DFT results

[hybrid DFT (HSE06)] V_O centre in the near-interface region of the SiO2/4H-SiC(11-20) system, within a-SiO2, 4.7 Å beyond interface 2, first shell of 2 Si (remark: one site in one model; not converged with the cell's size; this method missed its lab check): E(+2/0) − EV in terms of the 4H-SiC valence band edge = 0.93 eV, +2/0 charge-transition level with respect to the 4H-SiC CBM, positive below it = 2.21 eV, +2/0 CTL referenced to the VBM of amorphous SiO2 = 3.14 eV, separation between the amorphous SiO2 conduction-band edge and the +2/0 trap level, EC − Et = 4.34 eV